Calculated properties

formula	case	functional	remark	result
the aqueous cleavage of the Si-Si bond of SiH(SiH3)2-SiH3 (a cluster model of silicon) by F⁻	6 further explicit waters, etchant at 1 mol/L, direct path with no adduct	LC-ωPBE-D3(BJ)/SMD//B3LYP-D4	this method missed its lab check	G<sub>rel</sub> of the reactant complex (RC) at 25 °C, with the infinitely separated reactants set to zero 27.8 kJ mol⁻¹; G(intermediate) − G(separated reactants) at 25 °C (bond broken, new group on the center) 122.7 kJ mol⁻¹; free energy of the second transition state (Si-O bond formation with 2 hydrogen transfers) with respect to the isolated reactants at 25 °C 132.1 kJ mol⁻¹; ΔG(separated reactants → product complex) at 25 °C -6.6 kJ mol⁻¹
Hf-N cleavage by F⁻(aq) in HfF<sub>3</sub>-NH<sub>2</sub> (oxidized Hf nitride surface, cluster model)	1 M etchant, 3 more waters treated explicitly, bond from the metal to the incoming group forms first	r2SCAN-D4/SMD//B3LYP-D4	this method missed its lab check; includes the metal's uptake of water; the metal may hold too few waters	G<sub>rel</sub> of the reactant complex (RC) at 25 °C, with the infinitely separated reactants set to zero -151.1 kJ mol⁻¹; Gibbs free energy of the first transition state (Hf-F bond formation) relative to the separated reactants at 25 °C -117.7 kJ mol⁻¹; free energy at 25 °C of the intermediate with the bond unbroken and a new non-aqua ligand on the metal centre, relative to the isolated reactants -184.7 kJ mol⁻¹; ΔG of TS2 vs. separated reactants (Hf–N cleavage, 25 °C) -135.6 kJ mol⁻¹; ΔG(separated reactants → product complex) at 25 °C -183.8 kJ mol⁻¹
acetic acid-aided breaking of the Si-N bond in Si(OH)<sub>3</sub>-N(SiH<sub>3</sub>)<sub>2</sub>, a cluster representing silicon nitride, by water in aqueous solution	associative attack at 1 molar etchant, with 3 more water molecules included explicitly	ωB97M-V/SMD//B3LYP-D4	this method missed its lab check	G<sub>rel</sub> of the reactant complex (RC) at 25 °C, with the infinitely separated reactants set to zero 9.9 kJ mol⁻¹; Gibbs free energy of the first transition state (Si-O bond formation) relative to the separated reactants at 25 °C 76.9 kJ mol⁻¹; ΔG of the adduct intermediate with respect to the separate reactants at 25 °C 54.9 kJ mol⁻¹; ΔG(separated reactants → product complex) at 25 °C -9.7 kJ mol⁻¹
OH⁻-induced splitting of Zr(OH)<sub>3</sub>-OZr(OH)<sub>3</sub> (ZrO<sub>2</sub> model cluster) at its Zr–O bond under aqueous conditions	explicit solvation by 6 extra waters, 1 molar etchant, hydrolytic mechanism	ωB97M-V/SMD//B3LYP-D4	this method missed its lab check; includes the metal's uptake of water; the metal may hold too few waters; forms with a further bridge, which can be much lower, were left out	G<sub>rel</sub> of the reactant complex (RC) at 25 °C, with the infinitely separated reactants set to zero -133.7 kJ mol⁻¹; free energy change from the separate reactants to the Zr-O bond-breaking transition state at 25 °C -85.8 kJ mol⁻¹; ΔG(separated reactants → product complex) at 25 °C -113.1 kJ mol⁻¹
aqueous oxidation of the Si-As bond of SiH2(OH)-AsH2 (a cluster model of arsenic-doped silicon) by H2SO5	3 extra explicit H2O, preassociated etchant at 1 mol/L, multistep oxidation	r2SCAN-D4/SMD//B3LYP-D4	this method missed its lab check	G<sub>rel</sub> of the reactant complex (RC) at 25 °C, with the infinitely separated reactants set to zero 12.9 kJ mol⁻¹; G(TS1) − G(separated reactants) for As–O formation and O–O scission at 25 °C 40.1 kJ mol⁻¹; Gibbs energy of the intermediate relative to the separated reactants (with the bond whole after the oxidant has split, 25 °C) -263.2 kJ/mol; relative free energy of the second TS (reference: separated reactants), Si–O bond forming as the Si–As bond breaks, 25 °C -248.7 kJ mol⁻¹; ΔG(separated reactants → product complex) at 25 °C -368.0 kJ mol⁻¹
breaking of the Si–O bond by an aqueous F⁻ ion in a Si(OH)<sub>3</sub>-OSi(NH<sub>2</sub>)<sub>3</sub> cluster representing silicon oxynitride	associative attack at 1 molar etchant, with 3 more water molecules included explicitly	ωB97M-V/SMD//B3LYP-D4	this method missed its lab check	G<sub>rel</sub> of the reactant complex (RC) at 25 °C, with the infinitely separated reactants set to zero 15.0 kJ mol⁻¹; Gibbs free energy of the first transition state (Si-F bond formation) relative to the separated reactants at 25 °C 45.0 kJ mol⁻¹; ΔG of the adduct intermediate with respect to the separate reactants at 25 °C 34.1 kJ mol⁻¹; ΔG of TS2 vs. separated reactants (Si–O cleavage, 25 °C) 59.2 kJ mol⁻¹; ΔG(separated reactants → product complex) at 25 °C 31.9 kJ mol⁻¹